First-principles data

At the LDA level, TiGe in Fm-3m shows a compression modulus of 129 GPa.